[DFT-PBE] Ge4PbC3 (P3m1): formation energy = 0.83 eV per atom
[GFN1-xTB (tight binding)] Pb3SnSe4 (P4/mmm), +0.8% uniaxial deformation along [110]: volume = 25.2 Å³ per atom